First-principles data

Rh₂ThZn (P4/mmm), spin-orbit: if heavy by the Boltzmann equation for a metal (on r²SCAN's electron-phonon coupling, with PBEsol's spin-orbit correction) => phonon-limited resistivity at 300 K in r2SCAN, with any correction for spin-orbit coupling 29.89 μΩ cm, phonon-limited resistivity at 300 K along the best direction in r2SCAN, with any correction for spin-orbit coupling 24.45 μΩ cm, ratio of the highest to the lowest resistivity by direction in r2SCAN, with any correction for spin-orbit coupling 1.38, mean free path of electrons at 300 K in r2SCAN, with any correction for spin-orbit coupling 13.1 nm, Drude lifetime of the electrons at 300 K in r2SCAN, with any correction for spin-orbit coupling 16.1 fs, resistivity at 300 K of a square wire 8 nm wide in r2SCAN, with any correction for spin-orbit coupling 47.1 μΩ cm
Bi₂La₃Te₃ (P4/nmm) by GGA-PBEsol => phonon-limited resistivity at 300 K along the best direction, with spin-orbit coupling 16.20 μΩ cm, ratio of the highest to the lowest resistivity by direction, with spin-orbit coupling 67.91, phonon-limited resistivity at 77 K by Ziman's formula, with spin-orbit coupling 5.00 μΩ cm, rise of the phonon-limited resistivity with temperature at 300 K, with spin-orbit coupling 0.344 % per K, Drude lifetime of the electrons at 300 K, with spin-orbit coupling 13.9 fs, plasma energy in PBEsol, with spin-orbit coupling 3.82 eV